Computed values

P6422 TaSi2(0001) on R-3m RbYS2(0001) by r²SCAN+rVV10 (remark: this method failed a lab check: work of separation) -> separation work 0.30 J/m^2
Ni2B(101)/Au(001) interface by r²SCAN+rVV10 -> ideal work of separation (W_sep) 3.03 J/m^2, adhesion energy W_ad (capped at twice the metal's surface energy) 2.79 J/m^2, equilibrium contact angle 0 degrees, interfacial distance 1.85 angstrom
Pm-3m CsPbF3(100) deposited on I-42d CdSiAs2(110) by r²SCAN+rVV10 -> separation work 0.50 J/m^2, minimum distance across the interface d_min 1.65 angstrom, dipole potential step across the interface -1.69 eV
Pbca ZnAs(001) deposited on Pnma Sr2Si(001) by r²SCAN+rVV10 -> separation work 1.27 J/m^2, minimum distance across the interface d_min 2.35 angstrom, dipole potential step across the interface 1.76 eV
Cmcm InPO4(010) deposited on Pmc21 InGaN2(110) [wurtzite (10-10)] by r²SCAN+rVV10 -> separation work 2.32 J/m^2, minimum distance across the interface d_min 1.86 angstrom, dipole potential step across the interface 3.05 eV
I41/amd Mo2N(001) deposited on P63/mmc MnSb(10-10) by r²SCAN+rVV10 -> separation work 1.85 J/m^2, minimum distance across the interface d_min 2.66 angstrom, contact potential difference Φ(Mo2N) − Φ(MnSb) -0.72 eV
F-43m GaN(110) on P42/mnm SnO2(110) by r²SCAN+rVV10 -> separation work 1.09 J/m^2, minimum distance across the interface d_min 1.92 angstrom, dipole potential step across the interface -0.26 eV
Pna21 ZnGeN2(010) deposited on Pnma GeSe(001) by r²SCAN+rVV10 -> separation work 0.75 J/m^2, minimum distance across the interface d_min 1.88 angstrom, dipole potential step across the interface 0.48 eV
Fd-3m MgAl2O4(111) deposited on C2/c Nb2O5(100) by r²SCAN+rVV10 -> separation work 2.70 J/m^2, minimum distance across the interface d_min 1.89 angstrom, dipole potential step across the interface -3.79 eV
P42/mnm MoO2(100) on I41/amd YSi2(001) by r²SCAN+rVV10 -> separation work 1.95 J/m^2, minimum distance across the interface d_min 1.64 angstrom, contact potential difference Φ(MoO2) − Φ(YSi2) 1.69 eV
I-42d SiO2(001) deposited on Fm-3m BaTe(100) by r²SCAN+rVV10 -> separation work 1.68 J/m^2, minimum distance across the interface d_min 2.51 angstrom, dipole potential step across the interface 2.59 eV
Pm-3m FeNi3(111) deposited on P-6m2 WN(0001) by r²SCAN+rVV10 -> separation work 5.66 J/m^2, minimum distance across the interface d_min 2.37 angstrom, contact potential difference Φ(FeNi3) − Φ(WN) -0.11 eV
I-42d CdSnAs2(100) deposited on I-42d ZnSnAs2(100), lattice match 3 by r²SCAN+rVV10 -> separation work 1.56 J/m^2, closest atomic contact across the interface 2.46 angstrom, potential energy step across the interfacial dipole layer -0.13 eV
P21/c La2SiO5(100) on F-43m AlP(111)A by r²SCAN+rVV10 -> separation work 1.50 J/m^2, minimum distance across the interface d_min 1.82 angstrom, dipole potential step across the interface -2.23 eV
Sr-terminated SrZrO3(101)/Cr(110) interface by r²SCAN+rVV10 (remark: this method failed a lab check: a work of adhesion's change between two substrates) -> ideal work of separation (W_sep) 1.69 J/m^2, adhesion energy W_ad (capped at twice the metal's surface energy) 1.69 J/m^2, equilibrium contact angle 117 degrees
Pmn21 Cu2HgSiS4(110) deposited on P63/m Ba4Ta2O9(10-12) by r²SCAN+rVV10 -> separation work 0.72 J/m^2, minimum distance across the interface d_min 1.61 angstrom, dipole potential step across the interface 1.87 eV
Pm-3n Nb3Sn(100) deposited on Pm-3m YZn(100) by r²SCAN+rVV10 -> separation work 3.01 J/m^2, minimum distance across the interface d_min 2.51 angstrom, contact potential difference Φ(Nb3Sn) − Φ(YZn) -0.67 eV
TiN(110)/Au(111) interface by r²SCAN+rVV10 -> ideal work of separation (W_sep) 2.32 J/m^2, adhesion energy W_ad (capped at twice the metal's surface energy) 2.32 J/m^2, equilibrium contact angle 26 degrees, interfacial distance 2.40 angstrom
P63/mmc MoSe2(0001) deposited on F-43m BeSe(110) by r²SCAN+rVV10 -> separation work 0.23 J/m^2, minimum distance across the interface d_min 3.47 angstrom, dipole potential step across the interface 0.07 eV
Pnma YFeO3(100) deposited on Pbcn Rh2O3(001) by r²SCAN+rVV10 -> separation work 3.17 J/m^2, minimum distance across the interface d_min 1.95 angstrom, dipole potential step across the interface -1.32 eV
Fddd TiSi2(111) deposited on Cmmm Nb5B6(010) by r²SCAN+rVV10 -> separation work 4.24 J/m^2, minimum distance across the interface d_min 2.14 angstrom, contact potential difference Φ(TiSi2) − Φ(Nb5B6) 0.50 eV
Fm-3m PtIn2(111) deposited on R-3m TlSbTe2(0001) by r²SCAN+rVV10 (remark: this method failed a lab check: work of separation) -> separation work 0.55 J/m^2
Imm2 Cu2SnTe3(101) deposited on P-3m1 Rb2PtC2(10-10) by r²SCAN+rVV10 (remark: this method failed a lab check: work of separation) -> separation work 0.40 J/m^2
R-3 MgTiO3(0001) deposited on R-3c AlF3(10-11) by r²SCAN+rVV10 -> separation work 1.00 J/m^2, minimum distance across the interface d_min 1.80 angstrom, dipole potential step across the interface -3.57 eV